PBE+D3(BJ) predicts that $\mathrm{S_{As}}$ (site 1 of 2) in triclinic Al$_{3}$P$_{2}$As (#1) (substituted fraction x = 1/4) has a computed widest gap near the Fermi level of 1.358 eV and a computed gap between filled and empty levels of 0.000 eV.

DFT-PBEsol gives a two-dimensional crystal of GeTe a computed widest gap near the Fermi level of 0.867 eV and a computed gap between filled and empty levels of 0.867 eV.

DFT (LDA) gives $\mathrm{Va_{Hf}}$ (q = 0) in B1 HfC (in the hafnium-rich limit, using a cell of 32 atoms) a formation energy of 9.72 eV.

DFT-PBEsol gives an orthorhombic PdS$_{2}$(0 1 0) slab (#61) (film thickness 11.2 Å) (remark: doubtful) a density of states within about 0.2 eV of the Fermi level of 0.222 states/eV per atom.

DFT (LDA) gives a two-dimensional crystal of tetragonal PbSnO$_{2}$ (#99) (4-layer-thick film) a computed band gap of 0.00 eV.

PET-MAD-S 1.6 (machine-learned potential) predicts that rhombohedral Sr$_{2}$N (#166) has a volume of 29.3 Å³ per atom.

optB88-vdW gives rhombohedral HfTaC$_{2}$ (#166) a density of states within about 0.4 eV of the Fermi level of 0.261 states/eV per atom.

MACE-MPA-0 (machine-learned potential) gives $\mathrm{Va_{Zr}}$ (q = 0) (site 1 of 2) in orthorhombic ordered Hf$_{0.25}$Zr$_{0.75}$O$_{2}$ (#25) (24-atom host supercell, chemical potentials taken from the elemental phases) a formation energy of 15.28 eV.

DFT (LDA) gives K2PbPCl (Cmmm) (remark: without LO-TO splitting) a highest zone-center phonon of 342 cm⁻¹.

SevenNet-0 (machine-learned potential) gives a scheelite-type YCrO$_{4}$(0 0 1) slab (film thickness 5.6 Å) a surface energy of 0.51 J/m².

DFT (r2SCAN) predicts that rhombohedral TaAsCl (#160) has a density of states within about 0.2 eV of the Fermi level of 0.467 states/eV per atom and a mean Fermi velocity of 4.106 10⁵ m/s.

DFT (r2SCAN) predicts that a neutral Pb vacancy (site 2 of 2) in Pb3Sn2S5 (C2/m) (30-atom cell) has a mean outward shift of the defect site's first shell of neighbours of 0.143 Å and a largest shift of a host atom of 0.183 Å.

PET-OMat-S (machine-learned potential) gives a bcc Mo(1 1 1) slab (film thickness 6.3 Å) a surface energy of 3.04 J/m². When Mo (Im-3m) is measured, the mean surface energy is 1.96 J/m² (at melting point).

DFT-PBE gives the (10-10) surface of SnSi3 (P-3m1) (7.0 Å film, hydrogen-capped) an electron affinity of 3.84 eV.

DFT-PBE gives t-Te a computed band gap of 0.17 eV. In the lab, it shows a band gap of 0.33 eV (298 K).

PBE+D3(BJ) gives a two-dimensional crystal of monoclinic Hf$_{3}$S$_{2}$Se$_{2}$Te$_{2}$ (#12) (1 ML) (remark: doubtful) a density of states within about 0.2 eV of the Fermi level of 0.146 states/eV per atom.

MACE-MPA-0 (machine-learned potential) predicts that monoclinic TaSnSe$_{4}$ (#10) (remark: doubtful: it includes the strain energy of another functional's geometry) has a formation energy of -0.54 eV per atom.

DFT (r2SCAN) predicts that an orthorhombic Ge$_{5}$Si(0 1 0) slab (#44) (6.0 Å slab, dangling bonds saturated with H) has an electron affinity of 3.14 eV.

hybrid DFT (HSE06) predicts that a neutral Ga-on-S antisite in a sheet of GaS (36-atom cell) (remark: doubtful) has an ionization energy of 5.25 eV.

DFT-PBEsol gives orthorhombic HfZrNbN$_{3}$ (#44) a computed band gap of 0.00 eV.

HSE06@PBE predicts that a cubic ZrOS(0 0 1) slab (film thickness 5.7 Å) has a computed smallest direct gap of 3.676 eV.

DFT-PBE gives a sheet of WSeTe a computed widest gap near the Fermi level of 1.350 eV and a computed gap between filled and empty levels of 1.350 eV.

DFT (r2SCAN) predicts that a B27 FeB(0 1 0) slab (film thickness 4.4 Å) (remark: doubtful) has a work function of 4.84 eV. As measured, FeB (Pnma) has a work function of 3.6 eV.

DFT-PBEsol gives $\mathrm{Hf_{Zr}}$ (q = 0) in rhombohedral ordered Hf$_{0.5}$Zr$_{0.5}$C (#166) (28 atoms/cell) a mean outward shift of the defect site's first shell of neighbours of -0.014 Å and a largest shift of a host atom of 0.014 Å.